First-principles data

B2 MgHg; DFT-r2SCAN; total DOS at the Fermi energy calculated with SOC 0.32 per eV per atom
hexagonal Sc4AuGeC2 (P-6m2, hexagonal); DFT-r2SCAN; total DOS at the Fermi energy calculated with SOC 0.33 per eV per atom
orthorhombic Eu-Au-Sn compound EuAuSn (Imm2, orthorhombic); DFT-r2SCAN; total DOS at the Fermi energy calculated with SOC 0.91 per eV per atom
orthorhombic platinum rhodium oxide (PtRhO4) (Cmmm, orthorhombic); DFT-r2SCAN; total DOS at the Fermi energy calculated with SOC 0.40 per eV per atom; spin-orbit-corrected cohesive energy E_coh 4.42 eV/atom
Ca4Rh7Sn6 (Im-3m); DFT-r2SCAN; total DOS at the Fermi energy calculated with SOC 0.35 per eV per atom
YPd15Sn4 (P4/mmm); DFT-r2SCAN; total DOS at the Fermi energy calculated with SOC 0.13 per eV per atom
tetragonal Ca-Ag-Au-Ga compound Ca2Ag3AuGa4 (P-4m2, tetragonal); DFT-r2SCAN; total DOS at the Fermi energy calculated with SOC 0.40 per eV per atom
rhombohedral Hf-Rh-Ag compound Hf3Rh4Ag (R-3m, rhombohedral); DFT-r2SCAN; total DOS at the Fermi energy calculated with SOC 0.60 per eV per atom
RbAgHgBr5 (C2/c); r2SCAN+rVV10; total DOS at the Fermi energy calculated with SOC 0.25 per eV per atom
tetragonal hafnium cobalt boride (Hf3Co5B2) (P4/mbm, tetragonal); DFT-r2SCAN; total DOS at the Fermi energy calculated with SOC 0.29 per eV per atom; spin-orbit-corrected cohesive energy E_coh 5.85 eV/atom
orthorhombic Hf-Nb-Ru compound Hf5NbRu6 (Immm, orthorhombic); DFT-r2SCAN; total DOS at the Fermi energy calculated with SOC 0.35 per eV per atom; spin-orbit-corrected cohesive energy E_coh 6.85 eV/atom
CeAu2Cd (Fm-3m); DFT-r2SCAN; total DOS at the Fermi energy calculated with SOC 0.70 per eV per atom
Y5Tl3 (P63/mcm); DFT-r2SCAN; total DOS at the Fermi energy calculated with SOC 0.96 per eV per atom
orthorhombic tantalum niobium germanide (Ta2NbGe6) (C222, orthorhombic); DFT-r2SCAN; total DOS at the Fermi energy calculated with SOC 0.40 per eV per atom
YNb6Sn6 (Immm); DFT-r2SCAN; total DOS at the Fermi energy calculated with SOC 0.24 per eV per atom
Sc4HfCo5 (P4/mmm); DFT-r2SCAN; total DOS at the Fermi energy calculated with SOC 0.34 per eV per atom; spin-orbit-corrected cohesive energy E_coh 4.85 eV/atom
orthorhombic hafnium ruthenium phosphide (Hf3Ru4P4) (Immm, orthorhombic); DFT-r2SCAN; total DOS at the Fermi energy calculated with SOC 0.41 per eV per atom; spin-orbit-corrected cohesive energy E_coh 6.09 eV/atom
Fe2RhIr6 (P-1); DFT-r2SCAN; total DOS at the Fermi energy calculated with SOC 0.91 per eV per atom; spin-orbit-corrected cohesive energy E_coh 5.92 eV/atom
tetragonal Cu4Te2SeS (I-42m, tetragonal); DFT-r2SCAN; total DOS at the Fermi energy calculated with SOC 0.63 per eV per atom
orthorhombic Y-Hf-Ga compound YHfGa3 (Cmcm, orthorhombic); DFT-r2SCAN; total DOS at the Fermi energy calculated with SOC 0.37 per eV per atom
tetragonal yttrium platinum phosphide (Y2Pt4P3) (I-4m2, tetragonal); DFT-r2SCAN; total DOS at the Fermi energy calculated with SOC 0.25 per eV per atom; spin-orbit-corrected cohesive energy E_coh 5.49 eV/atom
monoclinic Ba-Pt-Ag compound Ba8Pt2Ag3 (C2/m, monoclinic); DFT-r2SCAN; total DOS at the Fermi energy calculated with SOC 0.66 per eV per atom
orthorhombic Y-Ir-Ga compound Y2Ir3Ga9 (Cmcm, orthorhombic); DFT-r2SCAN; total DOS at the Fermi energy calculated with SOC 0.25 per eV per atom
FePd2Au2 (I4/mmm); DFT-r2SCAN; total DOS at the Fermi energy calculated with SOC 0.41 per eV per atom